ScB₂N₃ [No. 12]
functional: rev-vdW-DF2
average of the 3 shortest interatomic distances from the Sc site: 2.227 angstrom